{"compound": "potassium sodium lithium sulfide (K2NaLiS2)", "space_group": "No. 115", "method": "PBEsol", "conduction-band effective mass [m0]": 0.31}